Relaxed structures from a DFT study of interstitial Li at the threading edge (a-type) dislocation in GaN (P63mc)

They can include metastable forms and reference structures, such as a clean host or a free molecule. Learned potentials proposed many of the starting structures, and made any amorphous part.

The defect in the dipole's cell (Ga340LiN340, charge +1), relaxed in r2SCAN:
681
Lattice="27.1075 0 -0.0001 1.6682 27.6389 -0.0003 0 0 10.3674" pbc="T T T"
Ga 19.436 0.191 0.006
Ga 22.795 0.187 0.002
Ga 16.027 0.365 0.007
Ga 26.209 0.36 0.001
Ga 2.513 0.548 0
Ga 12.639 0.552 0.003
Ga 5.906 0.706 0
Ga 9.261 0.711 0.001
Ga 21.124 2.897 0
Ga 17.808 2.956 0
Ga 14.445 3.117 -0.001
Ga 7.591 3.474 -0.001
Ga 18.034 8.441 -0.001
Ga 21.158 8.378 -0.001
Ga 19.639 11.184 0.002
Ga 22.71 11.151 0
Ga 16.604 11.327 0
Ga 21.183 13.917 0.003
Ga 24.232 13.949 -0.001
Ga 18.167 14.064 0.003
Ga 15.188 14.29 -0.001
Ga 22.719 16.623 0.005
Ga 19.712 16.757 0.01
Ga 16.758 17.048 0.006
Ga 13.764 17.246 0.003
Ga 10.722 17.377 -0.001
Ga 18.419 19.785 0.026
Ga 15.399 19.979 0.009
Ga 12.319 20.113 0.003
Ga 9.202 20.174 -0.001
Ga 17.283 22.651 0.004
Ga 14.062 22.809 0.003
Ga 10.838 22.902 0
Ga 22.789 25.033 0.021
Ga 19.256 25.265 0.018
Ga 26.28 25.26 0.003
Ga 15.881 25.431 0.005
Ga 9.242 25.644 0
Ga 12.545 25.584 0.002
Ga 21.294 19.263 0.14
Ga 20.384 22.57 0.117
N 21.158 8.384 1.948
N 24.292 8.407 1.946
N 18.033 8.451 1.948
N 27.405 8.524 1.943
N 14.944 8.599 1.945
N 3.336 8.743 1.935
N 11.931 8.816 1.933
N 6.162 9.152 1.888
N 9.117 9.202 1.882
N 19.645 11.202 1.942
N 22.707 11.166 1.94
N 16.615 11.349 1.942
N 25.761 11.253 1.937
N 1.657 11.463 1.934
N 13.625 11.56 1.937
N 4.588 11.779 1.919
N 10.691 11.836 1.919
N 7.634 11.929 1.913
N 21.188 13.944 1.935
N 24.217 13.972 1.931
N 18.184 14.094 1.94
N 27.206 14.182 1.931
N 15.206 14.318 1.941
N 3.061 14.465 1.93
N 12.229 14.537 1.934
N 6.099 14.632 1.927
N 9.181 14.653 1.929
N 22.708 16.668 1.923
N 19.729 16.81 1.938
N 25.674 16.874 1.922
N 16.774 17.075 1.947
N 1.524 17.176 1.932
N 13.777 17.269 1.943
N 4.561 17.351 1.934
N 7.643 17.42 1.936
N 10.729 17.391 1.939
N 24.126 19.509 1.889
N 27.024 19.883 1.931
N 15.395 19.997 1.95
N 2.967 20.061 1.936
N 12.319 20.122 1.947
N 6.074 20.158 1.941
N 9.202 20.178 1.944
N 25.068 22.514 1.915
N 28.28 22.707 1.936
N 4.389 22.839 1.947
N 19.435 0.156 1.975
N 22.787 0.151 1.972
N 16.032 0.33 1.969
N 26.205 0.323 1.964
N 2.51 0.514 1.963
N 12.643 0.521 1.967
N 5.905 0.684 1.968
N 9.261 0.69 1.97
N 17.81 2.93 1.965
N 21.123 2.874 1.963
N 24.441 2.913 1.963
N 0.712 3.06 1.961
N 14.446 3.088 1.964
N 4.131 3.258 1.966
N 11.043 3.288 1.967
N 7.591 3.464 1.98
N 19.513 5.631 1.957
N 22.764 5.616 1.956
N 16.249 5.723 1.959
N 26.037 5.683 1.957
N 2.258 5.84 1.96
N 12.934 5.895 1.961
N 5.676 6.113 1.971
N 9.521 6.17 1.97
N 21.298 19.523 1.955
N 18.407 19.816 1.955
N 20.471 22.47 1.966
N 17.268 22.647 1.958
N 14.054 22.803 1.957
N 7.615 22.907 1.951
N 10.836 22.895 1.954
N 22.774 24.98 1.993
N 19.268 25.221 1.979
N 26.281 25.228 1.968
N 2.582 25.428 1.958
N 15.883 25.405 1.967
N 5.931 25.575 1.959
N 9.242 25.627 1.961
N 12.546 25.565 1.963
Ga 19.458 2.019 2.594
Ga 22.785 2.014 2.592
Ga 16.09 2.172 2.595
Ga 26.163 2.161 2.593
Ga 2.462 2.349 2.595
Ga 12.702 2.363 2.596
Ga 5.891 2.539 2.598
Ga 9.288 2.549 2.598
Ga 21.134 4.722 2.592
Ga 17.86 4.778 2.592
Ga 24.413 4.759 2.591
Ga 0.63 4.893 2.591
Ga 14.547 4.925 2.591
Ga 4.022 5.089 2.597
Ga 11.164 5.126 2.595
Ga 7.58 5.325 2.633
Ga 19.575 7.472 2.593
Ga 22.733 7.457 2.592
Ga 25.89 7.521 2.591
Ga 16.435 7.563 2.593
Ga 1.905 7.661 2.592
Ga 13.341 7.715 2.592
Ga 4.934 7.874 2.593
Ga 10.342 7.925 2.59
Ga 21.167 10.216 2.593
Ga 24.26 10.238 2.592
Ga 18.086 10.286 2.594
Ga 15.048 10.439 2.592
Ga 27.328 10.358 2.59
Ga 3.231 10.579 2.586
Ga 12.058 10.653 2.586
Ga 6.147 10.945 2.584
Ga 9.143 10.983 2.583
Ga 19.646 13.023 2.594
Ga 22.711 12.984 2.591
Ga 25.77 13.075 2.588
Ga 16.628 13.184 2.592
Ga 1.664 13.296 2.584
Ga 13.646 13.399 2.588
Ga 4.625 13.589 2.586
Ga 10.675 13.642 2.588
Ga 7.646 13.724 2.586
Ga 21.183 15.746 2.594
Ga 24.246 15.774 2.587
Ga 18.174 15.917 2.593
Ga 27.24 16.004 2.584
Ga 15.211 16.157 2.592
Ga 3.093 16.288 2.585
Ga 6.12 16.446 2.587
Ga 12.218 16.359 2.591
Ga 9.179 16.468 2.589
Ga 22.701 18.449 2.587
Ga 19.766 18.629 2.589
Ga 25.69 18.667 2.584
Ga 16.835 18.913 2.601
Ga 1.504 19.006 2.584
Ga 13.817 19.1 2.594
Ga 4.548 19.175 2.586
Ga 7.643 19.244 2.588
Ga 10.744 19.217 2.591
Ga 18.801 21.633 2.571
Ga 26.796 21.704 2.585
Ga 15.607 21.822 2.59
Ga 2.826 21.885 2.583
Ga 6.021 21.986 2.586
Ga 9.221 22.008 2.588
Ga 12.416 21.952 2.59
Ga 20.926 24.231 2.598
Ga 24.621 24.302 2.599
Ga 17.511 24.472 2.592
Ga 28.052 24.523 2.586
Ga 14.169 24.637 2.592
Ga 4.296 24.668 2.586
Ga 7.598 24.742 2.589
Ga 10.877 24.731 2.591
Ga 22.775 26.887 2.596
Ga 19.356 27.058 2.595
Ga 26.209 27.066 2.593
Ga 15.958 27.243 2.595
Ga 2.518 27.258 2.591
Ga 5.909 27.416 2.591
Ga 12.585 27.41 2.593
Ga 9.251 27.473 2.592
Ga 7.653 8.442 2.714
Ga 24.04 21.181 2.683
Li 21.459 21.163 2.896
N 21.135 4.734 4.55
N 24.412 4.776 4.549
N 0.624 4.916 4.549
N 19.578 7.472 4.54
N 22.732 7.459 4.539
N 25.883 7.521 4.536
N 16.446 7.557 4.537
N 1.889 7.654 4.53
N 13.365 7.701 4.53
N 4.904 7.851 4.521
N 10.382 7.895 4.517
N 7.661 8.149 4.508
N 21.166 10.209 4.535
N 24.264 10.232 4.533
N 18.082 10.273 4.535
N 27.336 10.346 4.529
N 15.044 10.42 4.533
N 3.241 10.562 4.524
N 12.053 10.633 4.525
N 6.165 10.9 4.502
N 9.132 10.943 4.499
N 19.637 13.009 4.531
N 22.714 12.975 4.529
N 25.784 13.062 4.525
N 16.614 13.163 4.532
N 1.68 13.281 4.525
N 13.632 13.378 4.53
N 4.642 13.566 4.517
N 10.663 13.62 4.519
N 7.649 13.704 4.513
N 21.176 15.728 4.526
N 24.259 15.761 4.516
N 18.157 15.893 4.53
N 27.242 16.001 4.522
N 15.202 16.137 4.535
N 3.103 16.272 4.524
N 12.209 16.342 4.53
N 6.125 16.432 4.524
N 9.175 16.454 4.526
N 22.705 18.412 4.498
N 19.746 18.591 4.516
N 25.628 18.7 4.513
N 16.85 18.898 4.544
N 1.482 18.995 4.526
N 13.822 19.087 4.54
N 4.541 19.168 4.531
N 7.641 19.238 4.533
N 10.745 19.209 4.536
N 23.517 21.296 4.453
N 18.883 21.601 4.544
N 26.661 21.699 4.542
N 2.787 21.887 4.541
N 6.01 21.99 4.542
N 9.221 22.011 4.544
N 12.428 21.952 4.548
N 4.287 24.684 4.549
N 19.456 2.038 4.559
N 22.787 2.034 4.557
N 16.093 2.195 4.556
N 26.162 2.189 4.554
N 2.461 2.381 4.557
N 12.704 2.388 4.56
N 5.892 2.561 4.566
N 9.288 2.568 4.567
N 17.863 4.791 4.55
N 14.556 4.942 4.55
N 4.018 5.117 4.558
N 11.171 5.149 4.558
N 7.586 5.334 4.591
N 15.639 21.816 4.553
N 20.957 24.255 4.568
N 24.594 24.313 4.566
N 17.528 24.477 4.565
N 28.032 24.532 4.551
N 14.178 24.648 4.557
N 10.88 24.743 4.553
N 7.596 24.756 4.55
N 22.773 26.906 4.571
N 19.362 27.082 4.562
N 26.204 27.09 4.559
N 2.514 27.285 4.554
N 15.963 27.263 4.56
N 5.908 27.439 4.556
N 12.586 27.429 4.559
N 9.252 27.491 4.558
Ga 19.435 0.193 5.19
Ga 22.794 0.188 5.186
Ga 16.026 0.366 5.191
Ga 26.208 0.359 5.185
Ga 2.512 0.548 5.184
Ga 12.639 0.551 5.187
Ga 5.906 0.706 5.184
Ga 9.261 0.71 5.185
Ga 21.124 2.898 5.183
Ga 24.445 2.942 5.182
Ga 17.808 2.957 5.184
Ga 0.714 3.093 5.182
Ga 14.445 3.118 5.183
Ga 4.132 3.293 5.182
Ga 11.042 3.322 5.182
Ga 7.591 3.474 5.183
Ga 19.515 5.641 5.181
Ga 22.764 5.628 5.18
Ga 16.253 5.734 5.178
Ga 26.035 5.697 5.177
Ga 2.253 5.855 5.173
Ga 12.94 5.905 5.171
Ga 5.679 6.138 5.169
Ga 9.515 6.203 5.166
Ga 18.034 8.441 5.183
Ga 21.158 8.378 5.183
Ga 24.293 8.401 5.181
Ga 27.404 8.514 5.18
Ga 14.948 8.582 5.181
Ga 3.331 8.724 5.179
Ga 11.941 8.793 5.178
Ga 6.199 9.096 5.159
Ga 9.092 9.146 5.154
Ga 19.639 11.183 5.185
Ga 22.71 11.151 5.184
Ga 25.772 11.236 5.182
Ga 16.604 11.326 5.184
Ga 1.671 11.443 5.177
Ga 13.615 11.535 5.179
Ga 4.613 11.75 5.172
Ga 10.674 11.807 5.173
Ga 7.638 11.904 5.17
Ga 21.183 13.916 5.188
Ga 24.231 13.948 5.184
Ga 18.166 14.062 5.188
Ga 27.224 14.167 5.178
Ga 15.188 14.29 5.183
Ga 3.084 14.441 5.176
Ga 12.211 14.512 5.18
Ga 6.111 14.614 5.176
Ga 9.176 14.636 5.177
Ga 22.718 16.62 5.192
Ga 19.705 16.751 5.199
Ga 25.678 16.876 5.178
Ga 16.757 17.048 5.191
Ga 1.539 17.155 5.177
Ga 13.763 17.247 5.187
Ga 4.57 17.336 5.179
Ga 7.644 17.409 5.18
Ga 10.721 17.377 5.183
Ga 24.052 19.574 5.166
Ga 18.423 19.784 5.214
Ga 27 19.866 5.175
Ga 15.4 19.978 5.195
Ga 2.956 20.05 5.179
Ga 12.319 20.113 5.187
Ga 6.07 20.153 5.181
Ga 9.201 20.174 5.183
Ga 24.893 22.479 5.167
Ga 17.288 22.649 5.206
Ga 28.224 22.703 5.177
Ga 4.374 22.847 5.18
Ga 14.063 22.809 5.189
Ga 7.611 22.915 5.182
Ga 10.838 22.902 5.184
Ga 22.781 25.038 5.205
Ga 19.254 25.269 5.209
Ga 26.278 25.257 5.187
Ga 15.881 25.429 5.192
Ga 2.578 25.453 5.183
Ga 5.931 25.596 5.182
Ga 9.241 25.644 5.184
Ga 12.545 25.584 5.186
Ga 21.274 19.203 5.375
Ga 20.355 22.603 5.35
N 26.202 0.318 7.148
N 2.508 0.511 7.147
N 17.809 2.931 7.149
N 21.123 2.875 7.147
N 24.441 2.913 7.146
N 0.711 3.058 7.145
N 14.446 3.088 7.147
N 4.13 3.257 7.15
N 19.513 5.631 7.141
N 22.764 5.617 7.14
N 16.249 5.724 7.142
N 26.037 5.683 7.141
N 2.258 5.84 7.144
N 12.934 5.895 7.145
N 21.158 8.384 7.132
N 24.293 8.407 7.13
N 18.033 8.451 7.132
N 27.405 8.525 7.127
N 14.944 8.599 7.129
N 3.335 8.744 7.119
N 11.93 8.816 7.116
N 6.162 9.152 7.072
N 9.116 9.202 7.066
N 19.645 11.202 7.126
N 22.707 11.166 7.124
N 16.615 11.349 7.126
N 25.76 11.254 7.121
N 1.656 11.465 7.118
N 13.625 11.56 7.121
N 4.588 11.78 7.103
N 10.691 11.836 7.102
N 7.633 11.93 7.097
N 21.187 13.944 7.119
N 24.217 13.973 7.115
N 18.183 14.094 7.125
N 27.203 14.189 7.115
N 15.205 14.318 7.125
N 3.06 14.466 7.113
N 12.228 14.537 7.117
N 6.099 14.632 7.111
N 9.181 14.654 7.112
N 22.708 16.668 7.108
N 19.726 16.813 7.126
N 25.664 16.892 7.109
N 16.773 17.075 7.131
N 1.521 17.178 7.116
N 13.776 17.269 7.126
N 4.559 17.351 7.118
N 7.642 17.42 7.12
N 10.728 17.391 7.123
N 24.09 19.555 7.082
N 18.411 19.815 7.14
N 27.01 19.882 7.112
N 15.396 19.995 7.133
N 2.958 20.06 7.12
N 12.32 20.121 7.131
N 6.07 20.157 7.124
N 9.201 20.178 7.128
N 24.941 22.473 7.121
N 28.234 22.693 7.128
N 4.375 22.835 7.132
N 14.063 22.8 7.142
N 7.611 22.906 7.135
N 10.837 22.894 7.138
N 2.574 25.421 7.142
N 5.928 25.573 7.143
N 9.241 25.625 7.145
N 12.548 25.563 7.147
N 19.435 0.16 7.158
N 22.786 0.151 7.156
N 16.032 0.331 7.153
N 12.644 0.519 7.151
N 5.904 0.682 7.152
N 9.261 0.689 7.154
N 11.043 3.287 7.151
N 7.59 3.463 7.164
N 5.676 6.112 7.155
N 9.521 6.17 7.154
N 21.295 19.532 7.153
N 20.503 22.471 7.162
N 17.302 22.627 7.154
N 22.769 24.989 7.177
N 19.274 25.223 7.168
N 26.27 25.215 7.151
N 15.889 25.399 7.152
Ga 19.457 2.021 7.778
Ga 22.785 2.014 7.776
Ga 16.09 2.172 7.778
Ga 26.161 2.158 7.776
Ga 2.461 2.347 7.778
Ga 12.702 2.361 7.779
Ga 5.891 2.538 7.782
Ga 9.288 2.548 7.782
Ga 21.135 4.722 7.775
Ga 17.859 4.778 7.775
Ga 24.414 4.759 7.774
Ga 0.63 4.892 7.775
Ga 14.547 4.925 7.775
Ga 4.022 5.089 7.78
Ga 11.164 5.126 7.779
Ga 7.58 5.325 7.817
Ga 19.575 7.473 7.777
Ga 22.734 7.457 7.776
Ga 25.89 7.521 7.775
Ga 16.435 7.563 7.777
Ga 1.905 7.661 7.776
Ga 13.341 7.715 7.776
Ga 4.934 7.874 7.776
Ga 10.342 7.924 7.773
Ga 21.167 10.216 7.777
Ga 24.26 10.239 7.775
Ga 18.086 10.286 7.778
Ga 15.048 10.439 7.775
Ga 27.328 10.359 7.773
Ga 3.23 10.58 7.769
Ga 12.058 10.653 7.769
Ga 6.147 10.945 7.768
Ga 9.143 10.983 7.766
Ga 19.646 13.024 7.778
Ga 22.711 12.985 7.775
Ga 25.77 13.077 7.771
Ga 16.627 13.184 7.776
Ga 1.662 13.3 7.768
Ga 13.646 13.399 7.772
Ga 4.623 13.59 7.769
Ga 10.675 13.642 7.771
Ga 7.645 13.725 7.769
Ga 21.181 15.748 7.776
Ga 24.245 15.778 7.771
Ga 18.174 15.919 7.777
Ga 27.231 16.015 7.766
Ga 15.211 16.157 7.776
Ga 3.09 16.29 7.769
Ga 6.118 16.447 7.771
Ga 12.218 16.359 7.775
Ga 9.178 16.468 7.772
Ga 22.685 18.458 7.773
Ga 19.779 18.646 7.786
Ga 25.654 18.7 7.762
Ga 16.841 18.915 7.782
Ga 1.49 19.009 7.768
Ga 13.819 19.1 7.778
Ga 4.542 19.177 7.769
Ga 7.641 19.245 7.771
Ga 10.744 19.217 7.774
Ga 18.892 21.611 7.771
Ga 26.71 21.691 7.759
Ga 15.627 21.819 7.771
Ga 2.801 21.882 7.764
Ga 6.014 21.986 7.768
Ga 9.219 22.008 7.771
Ga 12.42 21.951 7.773
Ga 20.944 24.21 7.791
Ga 24.601 24.292 7.78
Ga 17.523 24.46 7.773
Ga 28.041 24.514 7.77
Ga 14.173 24.634 7.775
Ga 4.291 24.665 7.77
Ga 7.596 24.741 7.772
Ga 10.877 24.73 7.774
Ga 22.772 26.889 7.78
Ga 19.357 27.057 7.779
Ga 26.204 27.058 7.775
Ga 15.961 27.238 7.778
Ga 2.515 27.253 7.775
Ga 5.907 27.414 7.775
Ga 12.586 27.408 7.777
Ga 9.251 27.472 7.776
Ga 7.653 8.443 7.897
Ga 23.734 21.218 7.892
N 19.456 2.037 9.743
N 22.787 2.034 9.741
N 16.093 2.194 9.74
N 26.162 2.19 9.737
N 2.461 2.381 9.74
N 12.704 2.388 9.743
N 5.892 2.561 9.75
N 21.135 4.734 9.733
N 17.863 4.791 9.734
N 24.412 4.776 9.732
N 0.625 4.917 9.732
N 14.556 4.942 9.734
N 4.018 5.117 9.742
N 11.171 5.149 9.742
N 19.578 7.472 9.724
N 22.732 7.459 9.723
N 25.883 7.521 9.72
N 16.446 7.557 9.721
N 1.889 7.654 9.714
N 13.365 7.702 9.714
N 4.904 7.851 9.704
N 10.383 7.895 9.701
N 7.661 8.149 9.692
N 21.166 10.209 9.719
N 24.264 10.232 9.716
N 18.082 10.274 9.719
N 27.336 10.345 9.713
N 15.045 10.42 9.716
N 3.242 10.561 9.708
N 12.053 10.633 9.708
N 6.166 10.9 9.686
N 9.132 10.943 9.682
N 19.638 13.01 9.715
N 22.714 12.975 9.712
N 25.785 13.061 9.708
N 16.615 13.164 9.716
N 1.681 13.279 9.708
N 13.633 13.378 9.714
N 4.643 13.566 9.701
N 10.663 13.62 9.702
N 7.649 13.703 9.697
N 21.178 15.729 9.709
N 24.26 15.761 9.701
N 18.16 15.897 9.715
N 27.246 15.998 9.704
N 15.203 16.137 9.719
N 3.105 16.271 9.707
N 12.209 16.342 9.714
N 6.126 16.432 9.707
N 9.176 16.454 9.709
N 22.718 18.413 9.687
N 19.753 18.598 9.715
N 25.645 18.693 9.691
N 16.849 18.897 9.727
N 1.489 18.995 9.71
N 13.822 19.086 9.724
N 4.544 19.167 9.714
N 7.642 19.238 9.717
N 10.745 19.208 9.72
N 23.539 21.301 9.737
N 18.873 21.602 9.746
N 26.68 21.697 9.716
N 15.636 21.816 9.735
N 2.794 21.886 9.721
N 6.012 21.99 9.724
N 9.222 22.011 9.727
N 12.427 21.952 9.731
N 24.602 24.315 9.749
N 17.528 24.48 9.746
N 28.034 24.535 9.735
N 14.178 24.649 9.74
N 4.288 24.685 9.733
N 10.88 24.743 9.736
N 7.597 24.756 9.734
N 19.363 27.081 9.747
N 26.206 27.092 9.741
N 2.515 27.286 9.737
N 15.963 27.264 9.743
N 5.909 27.44 9.74
N 12.586 27.43 9.743
N 9.252 27.491 9.741
N 9.288 2.568 9.751
N 7.586 5.334 9.775
N 20.96 24.252 9.765
N 22.774 26.903 9.756
Ga 9.515 6.203 10.35
Ga 6.199 9.096 10.343
Ga 9.092 9.146 10.338
Ga 24.079 19.569 10.339
Ga 24.935 22.478 10.33
Ga 28.235 22.703 10.348
Ga 24.445 2.942 10.365
Ga 0.714 3.093 10.365
Ga 4.132 3.293 10.365
Ga 11.042 3.322 10.365
Ga 19.515 5.641 10.364
Ga 22.764 5.628 10.364
Ga 16.253 5.734 10.361
Ga 26.035 5.697 10.361
Ga 2.253 5.855 10.357
Ga 12.94 5.905 10.355
Ga 5.679 6.138 10.353
Ga 24.293 8.401 10.365
Ga 27.404 8.513 10.364
Ga 14.948 8.582 10.365
Ga 3.332 8.724 10.363
Ga 11.941 8.793 10.361
Ga 25.772 11.236 10.365
Ga 1.671 11.442 10.361
Ga 13.615 11.535 10.363
Ga 4.613 11.75 10.356
Ga 10.674 11.807 10.357
Ga 7.638 11.904 10.354
Ga 27.226 14.165 10.36
Ga 3.085 14.44 10.359
Ga 12.211 14.512 10.364
Ga 6.111 14.614 10.359
Ga 9.176 14.636 10.361
Ga 25.683 16.873 10.356
Ga 1.541 17.154 10.359
Ga 4.572 17.335 10.362
Ga 7.645 17.409 10.363
Ga 27.008 19.868 10.354
Ga 2.961 20.051 10.361
Ga 6.072 20.153 10.364
Ga 4.378 22.847 10.361
Ga 7.612 22.915 10.365
Ga 2.58 25.455 10.366
Ga 5.932 25.597 10.366
